formula; space group; theory; result
Bi2CsS4Tl; P2/m, No. 10; DFT (r2SCAN); electronic permittivity 9.42
HfRb2S3; Cmcm, No. 63; r2SCAN+rVV10; "density 4.11 g/cm³; energy above competing phases -74 meV/atom; cohesive energy 4.66 eV/atom"